DFT results

MoI<sub>4</sub> adsorbed on the Mo(110) surface precovered with 10.7 × 10^14 NH/cm², simulation cell of 1.12 nm² in the surface plane / optB88-vdW//rev-vdW-DF2 (remark: the same calculation in rev-vdW-DF2 missed its lab check on clean surfaces; the layer rearranges into a higher form than its reference, and a lower one may exist) / chemisorption or physisorption energy (negative if bound) -2.72 eV